r2SCAN meta-GGA gives a neutral missing silicon atom in cubic trivanadium silicide (32-atom cell, Si-rich growth conditions) (remark: doubtful: it includes the strain energy of another functional's geometry) an E_form of 5.24 eV. SevenNet-0 (machine-learned potential) predicts that a neutral N interstitial in L12 MnNi3 (space group Pm-3m) (32-atom cell, Mn-rich) has an E_form of 0.66 eV. PET-OMAD-S (machine-learned potential) gives a neutral molybdenum antisite on the tungsten site in NbWMoSi6 (space group I4mm) (supercell size: 36 atoms, reference: pure elements) an E_form of -0.47 eV. MACE-MPA-0 (machine-learned potential) predicts that neutral nitrogen in an interstitial position in rhombohedral antimony (32-atom supercell at -2% equibiaxial strain parallel to (0001), pure elements as reservoirs) (remark: doubtful: it relaxed to a cell whose proportions differ from the given one's by over 8%) has an E_form of 2.08 eV. r2SCAN meta-GGA predicts that a neutral missing zirconium atom in GdFeO3-type barium zirconium sulfide (supercell size: 40 atoms, reference: pure elements) has an E_form of 7.70 eV. r2SCAN+D3(BJ)-ATM gives a neutral missing oxygen atom (next to 2 Ti) in Sr2TiNbO6 (space group P4/mmm) (supercell size: 30 atoms, reference: pure elements) (remark: doubtful: it includes the strain energy of another functional's geometry) an E_form of 6.63 eV. WC predicts that a neutral missing oxygen atom (site 3 of 3) in a sheet of HfZrO3Te (supercell size: 24 atoms, reference: pure elements) (remark: doubtful: it includes the strain energy of another functional's geometry) has an E_form of 6.90 eV. MACE-MPA-0 (machine-learned potential) predicts that a neutral missing zirconium atom in barium zirconate (space group I4/mcm) (supercell size: 30 atoms, reference: pure elements) has an E_form of 15.49 eV. SevenNet-l3i5 (machine-learned potential) gives a neutral Zr vacancy (site 2 of 2) in HfZr2TiO8 (space group Pm) (24-atom cell, from the pure elements) an E_form of 15.08 eV. DFT (PBE) gives a neutral H interstitial in MgZn2O3 (space group P3m1) (36-atom cell, from the pure elements) an E_form of 1.22 eV. DFT (PBEsol) gives a neutral missing cobalt atom in HfMoCo4 (space group F-43m) (supercell size: 24 atoms, reference: pure elements) an E_form of 1.97 eV. DFT-LDA predicts that a neutral missing lithium atom in ordered Na0.5Li0.5NbO3 (space group R3) (supercell size: 40 atoms, reference: pure elements) has an E_form of 5.32 eV. PET-OMat-S (machine-learned potential) gives a neutral H interstitial in Ga13C2 (space group R-3m) (30-atom cell, Ga-rich) an E_form of 0.40 eV. DFT (PBE) predicts that a neutral missing oxygen atom (site 3 of 8) in ordered Cd0.25Zn0.75O (space group P3m1) (supercell size: 48 atoms, reference: pure elements) has an E_form of 3.77 eV. rev-vdW-DF2 gives a neutral missing selenium atom (site 2 of 3) in ordered GaTe0.25Se0.75 (space group P3m1) (supercell size: 32 atoms, reference: pure elements) (remark: doubtful: it includes the strain energy of another functional's geometry) an E_form of 2.79 eV. WC predicts that neutral interstitial phosphorus in ordered GaP0.75As0.25 (space group Amm2) (supercell size: 32 atoms, reference: pure elements) (remark: doubtful: it includes the strain energy of another functional's geometry) has an E_form of 3.52 eV. PET-MAD-S 1.6 (machine-learned potential) gives a neutral Nb vacancy in HfNbCN (space group R3m) (28-atom cell, from the pure elements) an E_form of 3.26 eV. DFT (PBE) predicts that neutral lithium in an interstitial position in aluminum fluoride (space group Pm-3m) (32-atom cell, F-rich growth conditions) (remark: doubtful: it includes the strain energy of another functional's geometry) has an E_form of 2.69 eV. DFT (PBE) gives a neutral missing arsenic atom (site 3 of 3) in ordered In0.5Ga0.5As0.75Sb0.25 (space group P1) (supercell size: 32 atoms, reference: pure elements) an E_form of 2.01 eV. DFT-LDA gives a neutral Se interstitial in SiSe2 (space group Ibam) (48-atom cell, Si-rich) an E_form of 1.30 eV. DFT (PBE) predicts that a neutral tin antisite on the tellurium site in SnCdSeTe (space group R3m) (supercell size: 28 atoms, reference: pure elements) has an E_form of 1.26 eV. BLYP predicts that a neutral copper antisite on the ruthenium site in RuCuAl4 (space group R-3m) (supercell size: 24 atoms, reference: pure elements) (remark: doubtful: it includes the strain energy of another functional's geometry) has an E_form of 0.62 eV. DFT (PBEsol) predicts that a neutral missing oxygen atom (next to 2 Ge) in lead metagermanate (space group C2/m) (supercell size: 30 atoms, reference: pure elements) has an E_form of 3.81 eV. DFT (PBEsol) gives a neutral silicon antisite on the tin site (site 1 of 2) in a sheet of ordered Sn0.75Si0.25S2 (supercell size: 24 atoms, reference: pure elements) an E_form of -0.42 eV. rev-vdW-DF2 gives a neutral molybdenum antisite on the tellurium site (next to 3 Mo) in TiMoS2Te2 (space group P3m1) (supercell size: 24 atoms, reference: pure elements) an E_form of 4.10 eV. DFT-LDA predicts that neutral hydrogen in an interstitial position in Y5Pb3 (space group P63/mcm) (32-atom cell, Pb-rich growth conditions) (remark: doubtful: it includes the strain energy of another functional's geometry) has an E_form of -0.88 eV. DFT (PBE) predicts that a neutral Hf vacancy in Hf3TiN4 (space group Pm-3m) (32-atom cell, from the pure elements) (remark: doubtful) has an E_form of 2.56 eV. DFT (PBE) predicts that a neutral Cu vacancy in Al2Cu (space group P-3m1) (27-atom cell, Cu-rich) has an E_form of 0.81 eV. DFT (PBE) predicts that neutral hydrogen in an interstitial position in 4H-germanium (supercell size: 32 atoms, reference: pure elements) (remark: doubtful) has an E_form of 1.16 eV. RPBE gives a neutral Al vacancy in Sc3Al2N5 (space group R-3m) (40-atom cell, from the pure elements) (remark: doubtful: it includes the strain energy of another functional's geometry) an E_form of 7.57 eV. MACE-MPA-0 (machine-learned potential) predicts that a neutral O vacancy (site 4 of 4) in SnHf2SiO8 (space group Imm2) (24-atom cell, from the pure elements) has an E_form of 4.19 eV. PBE+rVV10L gives a neutral silicon antisite on the germanium site (site 1 of 2) in ordered Ge0.3Si0.7 (space group Imm2) (30-atom cell, Si-rich growth conditions) (remark: doubtful: it includes the strain energy of another functional's geometry) an E_form of -0.01 eV.